{"formula": "amorphous In-Ga-Zn oxide (In:Ga:Zn = 1:4:1)", "case": "O atom (bonded to 1 In and 2 Ga; 2.76 Å from the defect) at an O vacancy holding one H (charge +1; as H on metal; the missing O was bonded to 1 In, 2 Ga and 1 Zn; nearest metals Ga at 1.8 Å, In at 2.3 Å, Ga at 2.8 Å, Zn at 2.9 Å and Zn at 3.2 Å)", "xc": "r2SCAN meta-GGA", "remark": "not checked against measurements; a learned potential made the glass; without the cell's charged background, about 0.2 eV higher per unit of positive charge; with the core hole its sign may differ", "initial-state chemical shift of the O 1s binding energy from its mean in the defect-free film [eV]": 0.09, "initial-state ΔBE(O 1s) vs. the same atom without the defect [eV]": 0.50}
{"formula": "tetragonal Al1 Ti1", "sg": "P4/mmm", "case": "free-standing [110] NW (diameter 1.14 nm), Miller indices of the 4-atom cell, 18 atoms per periodic unit, composition Al9Ti9", "xc": "r2SCAN meta-GGA", "remark": "not checked against measurements; magnetic here, unlike the bulk, perhaps spuriously", "formation energy per atom relative to the parent bulk crystal at 0 K [eV atom⁻¹]": 0.703, "excess energy normalized by the nominal surface area at 0 K [J m-2]": 2.01}
{"formula": "2H-WSe2", "case": "P incorporated on the Se sublattice complexed with N incorporated on the Se sublattice, 2H polytype, at the measured lattice, charge 0, C1 symmetry, local vibrational mode: the highest of 7", "xc": "RPBE", "harm. freq. [cm⁻¹]": 592}
{"formula": "bare (110)-oriented In0.5Ga0.5As substrate", "case": "etch step HCl(g) → Cl (on 1 In) + H (on 1 As) (HCl splitting its H-Cl bond, starting over In and As), cell area 1.46 nm²", "xc": "r2SCAN+rVV10", "remark": "not checked against measurements; no saddle was found; the alloy is an ordered stand-in; the barrier from the intact adsorbed state is unknown", "activation energy relative to the start of the reaction path [eV]": 0.00}
{"formula": "h-BN", "sg": "P63/mmc", "case": "Be on B's site next to Si on B's site, at the measured lattice, charge +1, spin 1/2, about C1 symmetry, nucleus: N with 3 B at 1.44 to 1.48 Å, 2.51 Å from the atom with the most spin", "xc": "r2SCAN on HSE06 geometries", "remark": "in a test radical the isotropic part was over 25% off the all-electron value", "isotropic ¹⁴N hfcc [MHz]": 2.33, "¹⁴N dipolar HFCC A_dip (A∥ = A_iso + 2A_dip) [MHz]": 2.24}
{"formula": "aqueous oxidation of the Si-Si bond of SiH(OH)2-SiH3 (a silicon cluster model) by H2O2 with F⁻", "case": "microsolvated by 3 additional waters, 1 M etchant with its components preassociated, oxidation via a stepwise route", "xc": "ωB97M-V/C-PCM//B3LYP-D4", "remark": "this method missed its lab check", "Gibbs energy of activation at 25 °C taken as the largest increase from the reactants or any preceding minimum [kJ/mol]": 57.8, "log₁₀(k_TST/s⁻¹) per bond (25 °C, [preassociated etchant] = 1 M)": 2.7}
{"formula": "amorphous In-Ga-Zn-O (In:Ga:Zn = 3:1:2)", "case": "Zn atom (neighbours O at 2.00, 2.03, 2.07, 2.08 and 2.08 Å; nearest metal Zn at 2.95 Å; 2.66 Å from the defect) at interstitial H (charge +1; as a hydroxyl; nearest metals Zn at 2.4 Å, Zn at 2.5 Å, Zn at 2.7 Å, Zn at 2.8 Å and Ga at 3.1 Å)", "xc": "HSE06 ΔSCF on r2SCAN geometries", "remark": "not checked against measurements; a learned potential made the glass; without the cell's charged background, about 0.2 eV higher per unit of positive charge", "Zn 2p binding energy relative to the average for zinc in the defect-free film [eV]": -0.07}
{"formula": "Ga1 N1", "case": "Ru incorporated on the Ga sublattice, charge -1, spin 2, about Cs symmetry, nucleus: Ga with 4 N at 1.91 to 1.96 Å, 3.22 Å from the atom with the most spin, mean of 4 alike", "xc": "PBEsol on HSE06 geometries", "remark": "the ground state is unsure", "⁶⁹Ga quadrupolar coupling constant CQ [MHz]": -9.74, "net unpaired spin inside the atomic Voronoi polyhedron [electrons]": 0.022}
{"formula": "chlorine-passivated Si0.5Ge0.5(100)-2×1 surface with a single Cl bonded to every dimer atom", "case": "etch step (*Si)2(*SiCl)GeCl + HCl(g) → (*Si)(*SiCl)GeCl2 + *SiH (HCl breaking the Ge-Si back bond), cleavage of the 2.41 Å bond of the Ge initially coordinated by Cl at 2.16 Å and Si at 2.40, 2.41 and 2.46 Å, cell area 1.22 nm²", "xc": "transition-state theory on rev-vdW-DF2//r2SCAN+rVV10", "remark": "r2SCAN+rVV10 missed its lab check on barriers; a lower path may exist; one random arrangement of the alloy", "log10(r/s⁻¹) for barrier crossing per vacant site from the gas at 1 Torr and 25 °C": -23.0, "log10(r/s⁻¹) for barrier crossing per vacant site from the gas at 1 Torr and 250 °C": -11.8, "log10(r/s⁻¹) for barrier crossing per vacant site from the gas at 1 Torr and 600 °C": -5.8, "log10(k/s⁻¹) for barrier crossing from the adsorbed state at 25 °C": -16.4}
{"formula": "gaseous GeF(OH)", "case": "name: fluoro(hydroxo)germanium", "xc": "binary-encounter-Bethe (BEB) theory on G0W0 levels//ωB97X-D3(BJ)", "remark": "not checked against measurements", "total ionisation cross section σ_ion for 12 eV electrons [Å²]": 0.0753, "total ionisation cross section σ_ion for 15 eV electrons [Å²]": 0.575, "total ionisation cross section σ_ion for 20 eV electrons [Å²]": 1.83, "total ionisation cross section σ_ion for 30 eV electrons [Å²]": 3.79, "total ionisation cross section σ_ion for 50 eV electrons [Å²]": 5.58, "total ionisation cross section σ_ion for 70 eV electrons [Å²]": 6.15}
{"formula": "HF2⁻-mediated Al–N bond scission in the AlN model cluster AlCl2(H2O)-NHAl(OH)2(H2O) in water", "case": "microsolvated by 3 extra waters, 1 mol/L etchant, metal binds the entering ligand first", "xc": "ωB97M-V/C-PCM//B3LYP-D4", "remark": "this method missed its lab check; the change with temperature is unreliable; the metal has fewer neighbors than in many solids, so may react far more easily than its film; the metal may hold too few waters; ωB97M-V's barriers on metals are below measured ones; forms with a further bridge, which can be much lower, were left out", "log10 of the Eyring rate constant per bond (s⁻¹) at 80 °C and 1 M etchant": 7.5}
{"formula": "gas-phase protolysis Si(CH3)3(N(CH3)2) + CH3SH → Si(CH3)2(N(CH3)2)(SCH3) + CH4", "xc": "ωB97X-D3(BJ)", "ΔSr(T = 298 K, P = 1 bar) [J/(mol K)]": -26.5, "ΔZPE of reaction [kJ/mol]": 4.6}
{"formula": "monoclinic HfO2", "sg": "P21/c", "case": "Si incorporated on the Hf sublattice complexed with Al incorporated on the Hf sublattice, 0 charge state, S = 1/2, symmetry close to C1", "xc": "r2SCAN on HSE06 geometries", "remark": "a lower, rearranged state exists", "integrated spin density summed over all Al sites [electrons]": 0.00, "integrated spin density summed over all Hf sites [electrons]": -0.02, "integrated spin density summed over all O sites [electrons]": 1.02, "integrated spin density summed over all Si sites [electrons]": -0.01}
{"formula": "low-cristobalite SiO2(101) (single-silanol coverage: 4.9 nm⁻²)", "case": "band of the Hf-O stretch of OH bonded to Ga and Hf (mixed with the skeletal bend at Ga bonded to two C and two O; one mode per cell) at the reacting site after the step Hf-O-H* + GaMe3 → Hf-O-GaMe2* + CH4 (earlier: HfCl4 binds at O-H and loses Cl as HCl, then H2O replaces the grafted group's Cl with OH, releasing HCl (three times)), 1.6 nm² surface cell", "xc": "rev-vdW-DF2", "remark": "the product may have lower forms", "mean internuclear distance r of the bonds taking part in the stretch [Å]": 2.032}
{"formula": "an extra Ar atom in amorphous Ta2N", "case": "in one cell, at the most stable site, with nearby atoms Ta 2.55, N 2.60, Ta 2.64, N 2.65, Ta 2.69, N 2.73, N 2.80, Ta 3.01, Ta 3.05, Ta 3.20 Å away, without zero-point energy", "xc": "PBEsol on rescaled r2SCAN geometries", "remark": "not checked against measurements; a most stable site has a host atom moved to another place, and a lower one may have been missed; a learned potential made the glass", "ΔE_sol,min per atom (Ar gas reference) [eV]": 3.85}
{"formula": "NiSi", "sg": "Pnma", "case": "Pt-N pair (Pt on Ni's site and N off-centre on a vacant Ni site), MnP type structure, 96-site supercell, 3.56 Å apart, on lattice sites 3.85 Å apart, sharing 1 host neighbour, N beside 3 Si and 1 Ni", "xc": "r2SCAN meta-GGA", "relaxation volume change ΔV_rel on pairing [Å^3]": 0.0, "greatest distance moved by a host atom [Å]": 0.48, "net Bader charge of platinum [e]": -1.59, "minimum Pt-Si distance [Å]": 2.37, "displacement of Pt from the ideal lattice site [Å]": 0.10, "net Bader charge of nitrogen [e]": -2.20}
{"formula": "Al3O3N in non-crystalline form", "case": "reaction Al-O + NH3 → Al-NH2 + H-O of one molecule with one Al-O bond, at one 1.98 Å bond picked for a low transition state, with the attacked Al bonded to 4 O and 1 N, and the leaving O to 3 Al at angles of 89° and 138° to the bond, in the product", "xc": "r2SCAN+rVV10", "remark": "a learned potential made the glass; other bonds change too; the attacked bond doesn't fully break", "distance of the departing oxygen atom from the attacked aluminum atom [Å]": 2.39, "distance of the molecule's nitrogen atom from the attacked aluminum atom [Å]": 2.02, "interatomic distance between the reacting molecule's N and the migrating H [Å]": 3.51, "distance between the leaving-group oxygen and the transferring hydrogen [Å]": 0.99}
{"formula": "a Ga vacancy near the interface of pseudomorphic Al0.25Ga0.75N on GaN(0001)", "case": "4.2 Å into the GaN from interface 2, the N face, (000-1), of GaN against Al0.25Ga0.75N, at a site bonded to 4 N, Fermi level at the VBM of GaN, against α-Ga", "xc": "r2SCAN meta-GGA", "remark": "one site in one model; the defect moves or rebonds away from this site; includes a wider rearrangement of the stack; not checked against measurements", "formation energy for a defect charge of +3 [eV]": 7.10}
{"formula": "intermediate in the aqueous cleavage of the Y-O bond of Y(OH)F(H2O)-OY(OH)2(H2O) (a cluster model of Y2O3) by H2O2 (keeping its O-O bond)", "case": "3 further explicit waters, etchant at 1 mol/L, a path on which the metal first binds the new group; at this point: with the bond whole and a new group other than water on the metal", "xc": "ωB97M-V/SMD//B3LYP-D4", "Wiberg bond index (WBI) for the Y-O bond to the departing group": 0.48}
{"formula": "monoclinic ZrO2", "sg": "P21/c", "case": "Ni incorporated on the Zr sublattice, q = +2, S = 1, approximate C1 symmetry", "xc": "PBEsol on HSE06 geometries", "remark": "a lower, rearranged state exists", "integrated spin density summed over all Ni sites [electrons]": 0.03, "integrated spin density summed over all O sites [electrons]": 2.03, "integrated spin density summed over all Zr sites [electrons]": -0.06}
{"formula": "β-Si3N4(0001) with OH and NH coverages of 6.0 and 6.0 nm⁻²", "case": "one impact of a neutral 50 eV Ar atom, normally incident, straight-line path 1.51 Å from one H at a height of 1.1 Å above the top and 0.44 Å from a second H at a height of 0.5 Å above the top, Ts = 0 K, depth positive into the host from its highest atom, negative above", "xc": "r2SCAN molecular dynamics", "remark": "one trajectory, not a mean", "kinetic energy of the projectile at t = 34.1 fs [eV]": 7.81, "kinetic energy of the projectile at t = 68 fs [eV]": 2.01, "kinetic energy of the projectile at t = 101.6 fs [eV]": 4.26, "kinetic energy of the projectile at t = 138.4 fs [eV]": 5.99, "kinetic energy of the projectile at t = 161.6 fs [eV]": 6.05}
{"formula": "amorphous In-Ga-Zn oxide (In:Ga:Zn = 1:3:2)", "case": "O atom (neighbours Zn at 1.84 Å (which has 4 O), Ga at 1.96 Å (4 O), In at 2.11 Å (5 O), Zn at 2.16 Å (5 O); 2.35 Å from the defect) at interstitial H (charge -1; as H on metal; nearest metals Ga at 1.8 Å, In at 2.1 Å, Ga at 2.5 Å, Zn at 2.6 Å and Ga at 2.6 Å)", "xc": "r2SCAN meta-GGA", "remark": "not checked against measurements; a learned potential made the glass; usually not the lowest form at this charge; without the cell's charged background, about 0.2 eV higher per unit of positive charge; with the core hole its sign may differ", "initial-state chemical shift of the O 1s binding energy from its mean in the defect-free film [eV]": -0.53, "initial-state ΔBE(O 1s) vs. the same atom without the defect [eV]": -0.65}
{"formula": "polar orthorhombic (Pca21) ZrO2 with Zn on 3.12% of the cation sites and compensating vacancies on 1.56% of the O sites", "case": "(111) film at +2% biaxial strain, one quasi-random Zr31ZnO63 cell, uniform polarization reversal with the polar and spacer layers swapping roles", "xc": "HSE06 on r2SCAN+rVV10 geometries", "remark": "not checked against measurements", "switching barrier Eb [meV per formula unit]": 23.9}
{"formula": "Hf1 O4 Zr1", "sg": "Pc", "case": "O self-interstitial complexed with Si incorporated on the Hf sublattice, polar orthorhombic phase, Hf and Zr in alternate (001) planes, charge -1, spin 1/2, about C1 symmetry, nucleus: Si with 6 O at 1.74 to 2.01 Å, part of the defect, 1.75 Å from the atom with the most spin", "xc": "r2SCAN on HSE06 geometries", "remark": "this charge is never the stable one", "net unpaired spin inside the atomic Voronoi polyhedron [electrons]": -0.003}
{"formula": "amorphous In-Ga-Zn-O (In:Ga:Zn = 2:1:3)", "case": "In atom (bonded to 5 O; to 6 O without the defect; 2.41 Å from the defect) at an O vacancy (charge +2; the missing O was bonded to 3 In and 1 Zn; nearest metals In at 2.2 Å, Zn at 2.4 Å, In at 2.4 Å, In at 2.5 Å and Zn at 2.8 Å)", "xc": "HSE06 on r2SCAN geometries", "remark": "such values missed their lab check, which had only other elements; a learned potential made the glass", "indium-115 quadrupolar coupling C_Q [MHz]": 327}
{"formula": "ScAl", "sg": "Pm-3m", "case": "Ta on Al's site, rich limits set by the pure elements or spontaneous vacancies, ignoring other compounds", "xc": "r2SCAN meta-GGA", "remark": "not checked against measurements", "heat of solution of bulk tantalum at the Sc-rich limit [eV]": -0.38, "heat of solution of bulk tantalum at the Al-rich limit [eV]": 0.61}
{"formula": "tetragonal P1 Ta1", "sg": "I41md", "case": "free-standing (001) nanofilm (thickness 1.14 nm), thickness: 8 atomic layers, termination: asymmetric (Ta on top), top-side adsorbate: ordered H at 9 atoms/nm², temperature: 300 K, transport axis: in-plane <100> with the higher conductance", "xc": "PBEsol + non-self-consistent spin-orbit coupling on rescaled r2SCAN geometries", "remark": "not checked against measurements", "Sharvin conductance per unit width [G₀/nm]": 6.65, "G_ballistic/A [×10¹⁵ S/m²]": 0.455, "ballistic conductance per unit area relative to bulk": 12.7, "fraction of bulk conductivity at the same constant scattering time": 10.9}
{"formula": "non-crystalline In-Zn oxide of metal composition In:Zn = 1:2", "case": "Zn atom (bonded to 4 O; 2.27 Å from the defect) at interstitial H (charge -1; as a hydroxyl; nearest metals Zn at 2.3 Å, Zn at 2.4 Å, In at 2.8 Å, Zn at 3.0 Å and In at 3.0 Å)", "xc": "HSE06 on r2SCAN geometries", "remark": "such values missed their lab check; a learned potential made the glass; it may ionize in a larger cell; metals trap two of the electrons, and in HSE06 such forms are almost never as stable as charge +1", "C_Q(⁶⁷Zn) [MHz]": 12.9}
{"formula": "Si(001)-2×1 surface without adsorbates", "case": "band of the Si-C stretch of CH3 bonded to Si (one mode per cell) at the reacting site after the step SiH3CH3(g) → SiH2CH3* + H* (at the two atoms of one dimer (bare Si and bare Si)), 2.4 nm² surface cell", "xc": "DFT (PBEsol)", "remark": "not checked against measurements; the product may have lower forms", "IR intensity per cell from the dynamic dipole normal to the surface [km/mol]": 12}
{"formula": "anatase TiO2(101) fluorinated to 10.3 F per nm²", "case": "reaction Ti* + 4 F* + 4 HCOOH(g) → Ti vacancy + Ti(HCOO)4(g) + 4 HF(g) at a top Ti atom (originally bonded to 4 O and 2 F), 1.16 nm² supercell", "xc": "r2SCAN+rVV10", "remark": "this method missed its lab check on which materials etch", "total reaction energy per atom removed [eV]": 5.10}
{"formula": "amorphous In2O3", "case": "O atom (neighbours In at 2.08 Å (which has 5 O), In at 2.16 Å (5 O), In at 2.23 Å (5 O), In at 2.24 Å (4 O); 2.61 Å from the defect) at an O vacancy (charge 0; the missing O was bonded to 4 In; nearest metals In at 1.7 Å, In at 2.0 Å, In at 2.3 Å, In at 2.7 Å and In at 3.4 Å)", "xc": "r2SCAN meta-GGA", "remark": "such values missed their lab check; a learned potential made the glass", "¹⁷O NMR quadrupolar coupling parameter C_Q [MHz]": -1.73, "quadrupolar asymmetry parameter ηQ": 0.46}
{"formula": "the aqueous cleavage of the Ge-Ge bond of Ge(OH)F2-GeH3 (a cluster model of germanium) by HF2⁻", "case": "3 further explicit waters, etchant at 1 mol/L, associative path", "xc": "ωB97M-V/SMD//B3LYP-D4", "remark": "this method missed its lab check; B3LYP-D4 and ωB97M-V disagree, so the saddle may be misplaced; ωB97M-V's barriers for Ge and SiGe are far above those from measured etch rates", "gas-phase ΔEel part of the activation Gibbs energy at 25 °C [kJ/mol]": -2.8, "contribution of implicit solvation to the free energy of activation at 25 °C [kJ/mol]": 65.6, "zero-point component ΔE_ZPE of the Gibbs activation energy at 25 °C [kJ/mol]": 12.3, "thermal contribution to the activation enthalpy (excluding zero-point energy) at 25 °C [kJ/mol]": -3.7, "activation entropy term −TΔS‡ at 25 °C [kJ/mol]": 62.9}